First-principles data

clean GaAs(110), surface As atom (bonded to 3 Ga, and to W of the adsorbate; 0.3 Å below the adsorbate-free surface's top heavy atom) beside the adsorbed product of the step WF6 → WF5* + F*, surface coverage 0.74 nm⁻² by r²SCAN+rVV10 (remark: the product may have lower forms) → shortest bond length As-Ga 2.47 Å, longest bond length As-Ga 2.62 Å, bond length As-W (to the adsorbate) 2.52 Å